Simulation summary

Within SCAN, Ni substituting for Fe in ScFeAl5 (space group P4/mmm) (1 in 4) is found to have an electronic DOS in a window of about ±0.4 eV centered on the Fermi energy of 0.371 states/eV per atom.